Calculated properties

monoclinic HfO$_2$ in P2$_1$/c, nearest-neighbor $\mathrm{Ta_{Hf}}$–$\mathrm{Sn_{Hf}}$ pair, net spin 0 μB at charge +1 and 1 μB at charge 0, in a metastable form at charge 0 by DD-r2SCAN (remark: one charge is never the lowest (negative U); such values missed their lab check) → emission bandwidth at 0 K for electron capture by a center of charge +1 0.51 eV
cubic AsGa, nearest-neighbor $\mathrm{v_{As}}$–$\mathrm{Ga_{As}}$ pair, net spin 0 μB at charge +1 and 1 μB at charge 0, in a metastable form at charge 0 by hybrid DFT (HSE06) (remark: such values missed their lab check) → 0 K emission peak width (FWHM) for capture of a VBM hole by the 0 charge state 0.10 eV